* monoclinic Sr₂SiO₄: r²SCAN+rVV10 ρ 4.59 g/cc, E_compound − E_competing phases -64 meV atom⁻¹, crystal binding energy relative to isolated atoms 6.21 eV per atom [observed: Sr2SiO4 (orthorhombic, Pnma): density = 4.5 g/cm³ (298 K)]
* platinum zinc tin antimonide PtZn₁₅Sn₁₆Sb₃₂ [P-4]: HSEsol ρ 5.88 g/cc, E_compound − E_competing phases 32 meV atom⁻¹